DFT results

Task: estimate the r2SCAN+rVV10 result for orthorhombic NH$_{4}$Cl·NH$_{3}$ (Pca2$_{1}$).
Answer: calculated electronic band gap 5.23 eV

Task: estimate the r2SCAN+rVV10 result for orthorhombic RbAuUSe$_{3}$ (Cmcm).
Answer: total magnetic moment per atom 0.33 μ_B/atom

Q: What does r2SCAN meta-GGA give for tetragonal GdRh$_{2}$B$_{2}$C (I4/mmm)?
A: The interband contribution to ε$_{2}$ at 3 eV is 14 and the interband contribution to ε$_{2}$ at 5 eV is 6.4.

Task: estimate the r2SCAN meta-GGA result for monoclinic Ti$_{5}$TaC$_{5}$ (C2/m).
Answer: rigidity modulus 173 GPa, modulus of elasticity 418 GPa, Poisson's ratio ν 0.21, ρ 6.45 g/cc, bulk modulus −V(∂P/∂V) 240 GPa and universal elastic anisotropy (A$_{U}$) 0.05

Q: What does r2SCAN meta-GGA give for cubic Cr$_{6}$AlGe (Pm-3)?
A: The ħω_p is 2.17 eV, the RMS Fermi velocity is 2.50 ×10⁵ m/s and the figure of merit ρ$_{0λ}$ is 27.8 ×10⁻¹⁶ Ω m².

Q: What does r2SCAN+rVV10 give for CaMgP2Se6 (R3)?
A: The stiffness coefficient c$_{11}$ is 79.5 GPa, the stiffness coefficient c$_{12}$ is 24.2 GPa, the stiffness coefficient c$_{13}$ is 7.4 GPa, the stiffness coefficient c$_{33}$ is 26.7 GPa, the stiffness coefficient c$_{44}$ is 8.5 GPa and the stiffness coefficient c$_{14}$ is -0.5 GPa.

Task: estimate the r2SCAN meta-GGA result for orthorhombic Ag$_{3}$Ga$_{2}$ (Pnma).
Answer: absorption cross section per unit volume of a small sphere in water from 400 to 700 nm 11 μm²/μm³ and absorption cross section per unit volume of a small sphere in water from 700 to 1350 nm 2.0 μm²/μm³

Q: What does r2SCAN meta-GGA give for Sr2LaRh9 (R-3m)?
A: The interband contribution to ε$_{2}$ at 0.5 eV is 131, the interband contribution to ε$_{2}$ at 0.75 eV is 64, the interband contribution to ε$_{2}$ at 1 eV is 52, the interband contribution to ε$_{2}$ at 1.25 eV is 41, the interband contribution to ε$_{2}$ at 1.5 eV is 35 and the interband contribution to ε$_{2}$ at 2 eV is 27.